Calculated properties

[DD-RSH-CAM with spin-orbit coupling] Zn3Se2S (#9): offset of the lowest direct gap above the band gap calculated with DD-RSH-CAM = 0.00 eV
[DD-RSH-CAM] Mg3(BO3)2 (Pnnm): offset of the lowest direct gap above the band gap calculated with DD-RSH-CAM = 0.33 eV
[DD-RSH-CAM with spin-orbit coupling] SrAlSiH (#156): offset of the lowest direct gap above the band gap calculated with DD-RSH-CAM = 0.59 eV
[DD-RSH-CAM] Be2PN3 (#36): offset of the lowest direct gap above the band gap calculated with DD-RSH-CAM = 0.13 eV
[DD-RSH-CAM with spin-orbit coupling] Zn2AuAlS4 (I-42m): offset of the lowest direct gap above the band gap calculated with DD-RSH-CAM = 0.00 eV
[DD-RSH-CAM] kalsilite (KAlSiO4) (#173): offset of the lowest direct gap above the band gap calculated with DD-RSH-CAM = 0.09 eV
[DD-RSH-CAM with spin-orbit coupling] Zn4BeS5 (I-4m2): offset of the lowest direct gap above the band gap calculated with DD-RSH-CAM = 0.00 eV
[DD-RSH-CAM with spin-orbit coupling] Zn5Al2S8 (#5): offset of the lowest direct gap above the band gap calculated with DD-RSH-CAM = 0.07 eV
[DD-RSH-CAM with spin-orbit coupling] MgBe2Se3 (#36): offset of the lowest direct gap above the band gap calculated with DD-RSH-CAM = 0.08 eV
[DD-RSH-CAM with spin-orbit coupling] chalcopyrite MgSnP2: offset of the lowest direct gap above the band gap calculated with DD-RSH-CAM = 0.00 eV
[DD-RSH-CAM with spin-orbit coupling] ordered Cs0.5K0.5ClO4 (#166): offset of the lowest direct gap above the band gap calculated with DD-RSH-CAM = 0.00 eV
[DD-RSH-CAM with spin-orbit coupling] RbZr2Sb3O12 (#167): offset of the lowest direct gap above the band gap calculated with DD-RSH-CAM = 0.00 eV
[DD-RSH-CAM with spin-orbit coupling] ordered AgGaSe1.5S0.5 (#5): offset of the lowest direct gap above the band gap calculated with DD-RSH-CAM = 0.00 eV
[DD-RSH-CAM] Sc2SiO5 (C2/c): offset of the lowest direct gap above the band gap calculated with DD-RSH-CAM = 0.11 eV
[DD-RSH-CAM with spin-orbit coupling] rutile stannic oxide: offset of the lowest direct gap above the band gap calculated with DD-RSH-CAM = 0.00 eV
[DD-RSH-CAM with spin-orbit coupling] BaZnAsF (#129): offset of the lowest direct gap above the band gap calculated with DD-RSH-CAM = 0.00 eV
[DD-RSH-CAM with spin-orbit coupling] ordered Mg0.5Cd0.5SnP2 (#82): offset of the lowest direct gap above the band gap calculated with DD-RSH-CAM = 0.00 eV
[DD-RSH-CAM with spin-orbit coupling] ordered Ba0.5Sr0.5Hf0.5Zr0.5O3 (#216): offset of the lowest direct gap above the band gap calculated with DD-RSH-CAM = 0.00 eV
[DD-RSH-CAM with spin-orbit coupling] La3GaSe6 (#36): offset of the lowest direct gap above the band gap calculated with DD-RSH-CAM = 0.00 eV
[DD-RSH-CAM with spin-orbit coupling] Bi6MoO12 (#148): offset of the lowest direct gap above the band gap calculated with DD-RSH-CAM = 0.27 eV
[DD-RSH-CAM with spin-orbit coupling] ordered Mg0.4Cd0.2Zn0.4S (#119): offset of the lowest direct gap above the band gap calculated with DD-RSH-CAM = 0.00 eV
[DD-RSH-CAM with spin-orbit coupling] corundum-type indium sulphide: offset of the lowest direct gap above the band gap calculated with DD-RSH-CAM = 0.21 eV
[DD-RSH-CAM with spin-orbit coupling] Zn3TeS2 (#9): offset of the lowest direct gap above the band gap calculated with DD-RSH-CAM = 0.00 eV
[DD-RSH-CAM with spin-orbit coupling] ZnBeO2 (I-42d): offset of the lowest direct gap above the band gap calculated with DD-RSH-CAM = 0.00 eV